Compound, Symmetry, Functional, Result
Ag1 Na2 Nb1 S4, "I4̄2m, tetragonal", r2SCAN, ΔE(VB1–VB2) 0.00 eV
Ta4Nb7, P-1, r2SCAN, C24 -0.6 GPa; C25 10.8 GPa; C26 6.1 GPa; C34 -0.6 GPa; C35 -9.8 GPa; C36 -5.9 GPa
In(SO4)(OH), C2/c, r2SCAN, ΔE(VB1–VB2) 0.09 eV
Al3 Ir1 Ni2 Sc3, "P6̄2m, hexagonal", r2SCAN, L* 79; redness (a*) -5; color parameter b* 6; C* value in CIELAB color space 8
Mg2 O8 Sn1 Ta2, "C2/c, monoclinic", r2SCAN, computed direct gap E_g^dir 3.33 eV; bandgap calculated with spin–orbit coupling (SOC) 3.15 eV
Cu4 F12 Sr1, "Im3̄, cubic", r2SCAN, reflectance at 450 nm 21 %; reflectance at 550 nm 29 %; reflectance at 633 nm 21 %; reflectance at 650 nm 21 %
As2 Ir1 Y6, "P6̄2m, hexagonal", r²SCAN+rVV10, Y–Ir nearest-neighbor distance 2.85 Å; Y–As nearest-neighbor distance 3.03 Å
Ba2 S4 Si1, "P2₁/m, monoclinic", r²SCAN+rVV10 shifted to the HSE06 gap, direct-transition absorption onset at α = 1 × 10⁴ cm⁻¹ 4.42 eV; computed blueshift of the absorption onset from the bandgap 0.30 eV; direct-transition absorption onset at α = 10 × 10⁴ cm⁻¹ 4.76 eV; coefficient of direct absorption for 589 nm light 0.00 per μm; theoretical maximum power conversion efficiency of a 0.5 μm thick solar cell from direct absorption 0.0 %
Cl8 H2 Na1 Ru1, "C2/m, monoclinic", HSE06, computed energy gap 1.73 eV
Bi1 Hf1 P1 Ti1, "P3̄m1, trigonal", r2SCAN, Ti–P nearest-neighbor distance 2.48 Å; Hf–P nearest-neighbor distance 2.55 Å; Ti–Bi nearest-neighbor distance 2.90 Å
C₁₄H₁₈ClN₃O₄, "P1̄, triclinic", r²SCAN+rVV10, principal component of the electric field gradient at the chlorine site 1.90 ×10²¹ V/m²; chlorine electric field gradient (EFG) asymmetry parameter 0.63; absolute value of the nuclear quadrupole coupling constant of chlorine 3.76 MHz; frequency of the uppermost Cl NQR line 2.00 MHz
Ca2FeN2, Pnma, r2SCAN, effective electron mass in the b direction 0.52 m_e; electron m* (∥ a) 3.9 m_e; c-axis electron effective mass 11 m_e